Computed values

When orthorhombic GaNaRb2Sb2 (Ibam, no. 72) is calculated with r²SCAN+rVV10, the B/G ratio is 1.80, the longitudinal elastic wave velocity (v_l) is 2.93 km/s, the transverse elastic wave velocity v_t is 1.66 km/s, the Debye sound velocity v_D is 1.84 km/s, the Debye temperature θ_D is 169 K and the minimal lattice thermal conductivity (k_min) is 0.33 W/m-K.
When tetragonal SnZnPt6 (P4/mmm, no. 123) is calculated with DFT (r2SCAN), the bare conduction-electron plasma energy E_p is 4.25 eV, the lowest-energy plasmon is 22.81 eV, the percentage of solar radiation absorbed by an opaque slab is 39 %, the daylight transmission at 10 nm thickness is 11 %, the width of the photon-energy range with hyperbolic dispersion is 0.00 eV and the mean imaginary part of the interband dielectric function from 800 to 2500 nm is 29.
When trigonal WTiNiO6 (P-31c, no. 163) is calculated with r²SCAN+U, the elastic constant C11 is 348 GPa, the elastic constant C12 is 155 GPa, the elastic constant C13 is 80.9 GPa, the elastic constant C33 is 197 GPa, the elastic constant C44 is 66.6 GPa and the elastic constant C15 is -5.9 GPa.
When monoclinic RuCaO4F (C2/m, no. 12) is calculated with DFT (r2SCAN), the number of electrons in occupied 4d states per Ru atom is 5.2, the ruthenium 4d band centre (filled states only, valence band top at zero) is -6.76 eV, the number of electrons in occupied 2p states per O atom is 4.7, the oxygen 2p band centre (filled states only, valence band top at zero) is -4.04 eV, the number of electrons in occupied 2p states per F atom is 5.8 and the fluorine 2p band centre (filled states only, valence band top at zero) is -2.49 eV.
We ran r²SCAN + SOC on cubic SnZnNiCo (F-43m, no. 216) and found that its spin magnetization is 0.31 T.
When monoclinic Sn2S3 (P21/m, no. 11) is calculated with r²SCAN+rVV10, the elastic constant C46 is 9.6 GPa.
We ran r²SCAN+rVV10 on orthorhombic InCa3Sb3 (Pnma, no. 62) and found that its VB1–VB2 splitting is 0.01 eV.
We ran DFT (r2SCAN) on trigonal Ni2PaAcSi2 (P-3m1, no. 164) and found that its theoretical band gap with SOC is 0.00 eV.
We ran DFT (r2SCAN) on orthorhombic Rh3Fe3V2 (Pmmm, no. 47) and found that its magnetic moment at the V site is -1.57 μ_B.
When tetragonal Rh5FeTi4 (P4/mmm, no. 123) is calculated with DFT (r2SCAN), the mean net atomic charge of Ti from Bader analysis is 1.48 e, the mean net atomic charge of Fe from Bader analysis is 0.46 e and the mean net atomic charge of Rh from Bader analysis is -1.27 e.
We ran r²SCAN+U on orthorhombic NpLiSb2O8 (Cmmm, no. 65) and found that its zz component of the Li electric-field-gradient tensor in its principal axis system is -0.112 ×10²¹ V/m², its EFG asymmetry parameter η at the Li site is 0.50, its magnitude of the Li quadrupole coupling constant is 0.108 MHz, its highest-frequency Li NQR line is 0.056 MHz, its zz component of the Sb electric-field-gradient tensor in its principal axis system is 6.88 ×10²¹ V/m² and its EFG asymmetry parameter η at the Sb site is 0.53.
When triclinic Mn4Si5O15 (P-1, no. 2) is calculated with r²SCAN+U, the mean net atomic charge of Mn from Bader analysis is 1.74 e, the mean net atomic charge of Si from Bader analysis is 3.33 e and the mean net atomic charge of O from Bader analysis is -1.58 e.
We ran DFT (r2SCAN) on orthorhombic HgRhPu (Cmcm, no. 63) and found that its heat of formation is -0.53 eV per atom.
When triclinic TaLu3O7 (P-1, no. 2) is calculated with DFT (r2SCAN), the mean atomic volume is 12.7 Å³/atom.
When orthorhombic AgCeBaSe2S (Cmcm, no. 63) is calculated with r²SCAN+rVV10, the a-axis hole mass m_h,a is 40 m_e.
We ran DFT (r2SCAN) on Sc2MgPt4Ga (P4/mmm) and found that its R at λ = 450 nm is 39 %, its R at λ = 550 nm is 59 %, its R at λ = 633 nm is 68 % and its R at λ = 650 nm is 69 %.
We ran DFT (r2SCAN) on tetragonal Ir6TaHf (P4/mmm, no. 123) and found that its real part of the dielectric function at 633 nm is 13 and its absorptive part ε_2 of the complex permittivity for 633 nm light is 20.
When tetragonal Pt4MgCa2Sb3 (P-4m2, no. 115) is calculated with DFT (r2SCAN), the mean net atomic charge of Ca from Bader analysis is 1.47 e, the mean net atomic charge of Mg from Bader analysis is 1.57 e, the mean net atomic charge of Pt from Bader analysis is -1.32 e and the mean net atomic charge of Sb from Bader analysis is 0.26 e.
We ran DFT (r2SCAN) on hexagonal Mn12Hf2P7 (P-6, no. 174) and found that its mean atomic volume is 12.8 Å³/atom.
When monoclinic GaTl3Na2I6 (C2/m, no. 12) is calculated with r²SCAN+rVV10, the theoretical band gap E_g is 2.26 eV.
We ran DFT (r2SCAN) on tetragonal Cu5Sc4Ca (P4/mmm, no. 123) and found that its number of electrons in occupied 3d states per Sc atom is 2.0, its band center ε_3d − E_F of occupied Sc states is -1.88 eV, its number of electrons in occupied 3d states per Cu atom is 9.7 and its band center ε_3d − E_F of occupied Cu states is -3.28 eV.
We ran DFT (r2SCAN) on orthorhombic Y3La2Ca2 (Cmmm, no. 65) and found that its closest La–Y contact distance is 3.38 Å, its nearest-neighbour Y–Y distance is 3.43 Å and its nearest-neighbour Ca–Ca distance is 3.51 Å.
We ran r²SCAN + SOC on trigonal HfH2P2O6 (P-3, no. 147) and found that its VB spin splitting is 0.00 meV, its coefficient α of the SOC-induced valence-band spin splitting is 0.00 eV Å, its spin splitting Δ_CB is 0.00 meV and its spin-splitting strength α in the conduction band is 0.00 eV Å.
We ran DFT (r2SCAN) on triclinic Li4Ge3SiO10 (P1, no. 1) and found that its elastic constant C24 is 0.8 GPa, its elastic constant C25 is -0.6 GPa, its elastic constant C26 is -0.4 GPa, its elastic constant C34 is 0.0 GPa, its elastic constant C35 is -1.3 GPa and its elastic constant C36 is 0.0 GPa.
When tetragonal ZnAgCaSi2 (I-4m2, no. 119) is calculated with DFT (r2SCAN), the elastic constant C11 is 149 GPa, the elastic constant C12 is 36.5 GPa, the elastic constant C13 is 49.2 GPa, the elastic constant C33 is 173 GPa, the elastic constant C44 is 57.0 GPa and the elastic constant C66 is 32.9 GPa.
We ran DFT (r2SCAN) on Cs3Ga4Al5 (I-4m2) and found that its electron band mass is 0.40 m_e.
We ran r²SCAN+rVV10 on rhombohedral Ba8SbAs3Br4 (R-3m, no. 166) and found that its number of electrons in occupied 5p states per Ba atom is 6.0, its barium 5p band centre (filled states only, valence band top at zero) is -13.07 eV, its number of electrons in occupied 5s states per Sb atom is 1.8, its antimony 5s band centre (filled states only, valence band top at zero) is -7.21 eV, its number of electrons in occupied 5p states per Sb atom is 5.0 and its antimony 5p band centre (filled states only, valence band top at zero) is -0.39 eV.
We ran DFT (r2SCAN) on tetragonal CuVNb6 (I4/mmm, no. 139) and found that its zz component of the V electric-field-gradient tensor in its principal axis system is -4.63 ×10²¹ V/m², its EFG asymmetry parameter η at the V site is 0.08, its magnitude of the V quadrupole coupling constant is 5.82 MHz, its highest-frequency V NQR line is 1.25 MHz, its zz component of the Cu electric-field-gradient tensor in its principal axis system is 1.12 ×10²¹ V/m² and its EFG asymmetry parameter η at the Cu site is 0.07.
We ran DFT (r2SCAN) on rhombohedral RhNb7 (R-3m, no. 166) and found that its lightness (L*) is 84, its CIELAB a* is 0.00, its CIELAB b* is 5 and its metric chroma C*_ab is 5.
We ran DFT (r2SCAN) on monoclinic IrRu5Nb6 (Cm, no. 8) and found that its mean net atomic charge of Nb from Bader analysis is 1.14 e, its mean net atomic charge of Ru from Bader analysis is -1.06 e and its mean net atomic charge of Ir from Bader analysis is -1.57 e.
We ran DFT (r2SCAN) on tetragonal CuTi3 (P4/mmm, no. 123) and found that its volume-normalised absorption cross-section of a small spherical particle in water over 400–700 nm is 16 μm²/μm³ and its volume-normalised absorption cross-section of a small spherical particle in water over 700–1350 nm is 3.6 μm²/μm³.
When orthorhombic ZrInCuSe2S (Cmcm, no. 63) is calculated with DFT (r2SCAN), the electron effective mass m_n* (density of states) is 0.73 m_e, the effective conduction band density of states (300 K) is 1.6e+19 cm⁻³, the energy difference between the first and second conduction bands is 0.06 eV, the hole effective mass m_h* is 0.29 m_e, the valence-band density-of-states effective mass is 0.30 m_e and the valence band effective density of states N_v at room temperature is 4.2e+18 cm⁻³.